Computed values

crystal	space group	system	functional	remark	result
monoclinic HfO2	P21/c	Mg on Hf's site next to Nb on Hf's site, charge 0, spin 1/2, about C1 symmetry, nucleus: O with 3 Hf at 2.05 to 2.19 Å, 2.63 Å from the atom with the most spin	HSE06 hybrid DFT	this charge is never the stable one	¹⁷O isotropic hyperfine coupling constant -15.1 MHz; anisotropic ¹⁷O hyperfine coupling constant b (A∥ = a + 2b) -11.0 MHz; spin-up minus spin-down electron count in the atom's Voronoi cell 0.062 electrons; s-projected spin magnetization within the atom's PAW sphere 0.002 electrons; atomic p spin population ρ_p (PAW sphere) 0.057 electrons
alpha-quartz silica	P3221, No. 154	Na_i-Mg_Si, charge 0, spin 1/2, about C1 symmetry, nucleus: O with 1 Si at 1.61 Å, 1 Mg at 1.92 Å and 1 Na at 2.43 Å, 2.34 Å from the atom with the most spin	r²SCAN on HSE06 geometries	in a test radical the isotropic part was over 25% off the all-electron value	¹⁷O isotropic hyperfine coupling constant -67.4 MHz; anisotropic ¹⁷O hyperfine coupling constant b (A∥ = a + 2b) -67.6 MHz
A-lanthanum oxide	-	V_O-Si_La, charge 0, spin 1/2, on the O site with 4 La at a mean 2.39 Å, about Cs symmetry, nucleus: O with 1 Si at 1.71 Å and 3 La at 2.57 to 2.68 Å, 4.36 Å from the atom with the most spin, mean of 2 alike	r²SCAN on HSE06 geometries	this charge is never the stable one; in a test radical the isotropic part was over 25% off the all-electron value	¹⁷O isotropic hyperfine coupling constant -4.12 MHz; anisotropic ¹⁷O hyperfine coupling constant b (A∥ = a + 2b) -0.40 MHz
rutile titanium dioxide	P42/mnm, No. 136	point defect Cr_Ti, charge -1, spin 3/2, about D2h symmetry, nucleus: O with 2 Ti at 1.91 Å and 1 Cr at 1.99 Å, 1.99 Å from the atom with the most spin, mean of 2 alike	PBEsol on HSE06 geometries	-	¹⁷O isotropic hyperfine coupling constant 3.78 MHz; anisotropic ¹⁷O hyperfine coupling constant b (A∥ = a + 2b) 0.52 MHz; electric quadrupole interaction constant eQV_zz/h of O-17 -2.17 MHz; spin-up minus spin-down electron count in the atom's Voronoi cell 0.012 electrons